* (100)-oriented orthorhombic Ga2BaSi2 surface (space group Cmcm, No. 63), 6.4-Å-thick slab: DFT-PBEsol workfunction 3.7 eV
* (100)-oriented monoclinic Ni3PtCr surface (space group C2/m, No. 12), 12.7-Å-thick slab: HISS workfunction 4.4 eV
* (100)-oriented orthorhombic SnAgNi2 surface (space group Ama2, No. 40), 4.4-Å-thick slab: DFT-PBEsol workfunction 4.6 eV
* (001)-oriented monoclinic CrCoP2 surface (space group P21/m, No. 11), 17.3-Å-thick slab: DFT-HSE06 (remark: doubtful: the cells may be in different spin or electronic states, so their differences needn't come from the stated change) workfunction 5.5 eV
* La2IrAg (space group R-3m), (11-20) surface, 8.4 Å film: DFT-HSE06 workfunction 3.2 eV
* (010)-oriented orthorhombic GaCuZr surface (space group Pnma, No. 62), 4.1-Å-thick slab: GAM workfunction 4.2 eV
* (101)-oriented tetragonal Pd2Nb3 surface (space group I4/mmm, No. 139), 11.0-Å-thick slab: MS-B86bl workfunction 4.1 eV
* (11-20)-oriented rhombohedral Sc2AsSe surface (space group R-3m, No. 166), 5.7-Å-thick slab: DFT-HSE06 workfunction 3.5 eV